{"formula": "KLiMn5Cu2As5", "sg": "P-4m2", "xc": "DFT-r2SCAN", "net moment [μB per atom]": 0.0}